Calculated properties

According to r2SCAN, the KGdO2 (10-14) surface (R-3m, no. 166) has an ionization potential (IP) of 3.73 eV.

At the r²SCAN+rVV10 level, the Sb3Te2S2 (1 0 -1) surface (C2/m, no. 12) shows an ionization potential (IP) of 4.54 eV.

According to r2SCAN, the (1 1 0) facet of AlN (aluminum nitride) (F-43m, no. 216) has an ionization potential (IP) of 5.81 eV. As measured, AlN (P63mc) has an ionisation energy of 9.5 eV (air-exposed epitaxial film, unchanged after sputter and anneal, synchrotron ARUPS).

According to r2SCAN, the BaCaLaZnO4F (1 0 1) surface (Fmmm, no. 69) has an ionization potential (IP) of 4.78 eV.

At the r²SCAN+rVV10 level, the Ga6Te5Se (1 0 -1) surface (P-1, no. 2) shows an ionization potential (IP) of 5.27 eV.

At the r2SCAN level, the (10-10) facet of SrCN2 (strontium cyanamide) (P6_3/mmc, no. 194) shows an ionization potential (IP) of 4.94 eV.

At the r2SCAN level, the CaBi2O4 (1 1 0) surface (P4_2/mbc, no. 135) shows an ionization potential (IP) of 6.05 eV.

At the r²SCAN+rVV10 level, the Pb2HfS4 (0 1 0) surface (Pbam, no. 55) shows an ionization potential (IP) of 5.27 eV.

According to r2SCAN, the gamma-tellurium dioxide (1 1 0) surface has an ionization potential (IP) of 6.34 eV.

According to r2SCAN, the SnGe4O9 (1 0 0) surface (C2, no. 5) has an ionization potential (IP) of 6.35 eV.

According to r2SCAN, the (11-1) surface of K4Cu2Te2S (C2/c) has an ionization potential (IP) of 3.54 eV.

At the r2SCAN level, the (100) surface of BaGe (P21/c) shows an ionization potential (IP) of 1.76 eV.

At the r2SCAN level, the BaBeHF3 (0 0 1) surface (Pnma, no. 62) shows an ionization potential (IP) of 6.35 eV.

At the r²SCAN+rVV10 level, the (110) surface of Zn2SiO4 (I-42d) shows an ionization potential (IP) of 7.72 eV.

According to r²SCAN+rVV10, the ordered Mg0.25Hg0.75Se (1 0 0) surface (P-43m, no. 215) has an ionization potential (IP) of 5.83 eV.

According to r2SCAN, the (2 0 1) facet of TlCd2O2(BO3) (Pbam, no. 55) has an ionization potential (IP) of 5.85 eV.